Simulation summary

## SCl₄ (space group P3m1)
rev-vdW-DF2 results
heat of formation: -0.2 eV per atom

## Pt₃Rb₂Se₄ (space group Fddd)
r²SCAN+rVV10 results
heat of formation: -0.8 eV per atom

## LaCr3O6 (space group C2/m)
r²SCAN+U results
heat of formation: -2.7 eV per atom

## TiPO₃F₃ (space group Pca2₁)
r²SCAN+rVV10 results
heat of formation: -3.1 eV per atom

## SnAuCuLi (space group P-3m1)
DFT (r2SCAN) results
heat of formation: -0.3 eV per atom

## TlRbS (space group I-4m2)
DFT-PBE results
heat of formation: -0.7 eV per atom

## Ir₅ZrTe₂ (space group I4/mmm)
DFT-PBE results
heat of formation: -0.4 eV per atom

## PtNaKTe₂ (space group Pmmn)
r²SCAN+rVV10 results
heat of formation: -0.8 eV per atom

## LiLaTa2O7 (space group I-4m2)
DFT (r2SCAN) results
heat of formation: -3.2 eV per atom

## AuLi₃O₃ (space group P4₂/mnm)
r²SCAN+rVV10 results
heat of formation: -1.5 eV per atom

## ZnBaF₄ (space group Cmcm)
r²SCAN+rVV10 results
heat of formation: -3.4 eV per atom

## In₉Zn (space group C2/m), spin-paired calculation
DFT (r2SCAN) results
heat of formation: 0.0 eV per atom

## NiFeAs (space group P4/nmm)
DFT (r2SCAN) results
heat of formation: -0.1 eV per atom

## Ag₅Cs₁₀F₁₆ (space group I4/m)
DFT (r2SCAN) results
heat of formation: -2.3 eV per atom

## Ba₂SrP₂O₈ (space group R-3m)
DFT (r2SCAN) results
heat of formation: -3.1 eV per atom

## Co₂HoSi₂ (space group I4/mmm)
DFT-PBE results
heat of formation: -0.8 eV per atom

## NbTbO₄ (space group P2/c)
DFT (r2SCAN) results
heat of formation: -3.4 eV per atom

## Ba3P2S8 (space group C2/c)
r²SCAN+rVV10 results
heat of formation: -1.5 eV per atom

## MnC₃Se (space group P-3m1)
r²SCAN+rVV10 results
heat of formation: -0.3 eV per atom

## Mn₂Sr₃As₂Te₂ (space group R-3m)
DFT (r2SCAN) results
heat of formation: -1.4 eV per atom

## Ta₃C₂N (space group R-3m)
DFT (r2SCAN) results
heat of formation: -0.9 eV per atom

## Be₉SrO₁₀ (space group R3)
DFT (r2SCAN) results
heat of formation: -2.9 eV per atom

## BiBO₃ (space group R-3c)
HSE06+D3 results
heat of formation: -1.9 eV per atom

## In₂Se₃ (space group P-3m1)
r²SCAN+rVV10 results
heat of formation: -0.7 eV per atom
expt.: In2Se3 (SOL-A): formation enthalpy = -78 kcal/mol (298 K)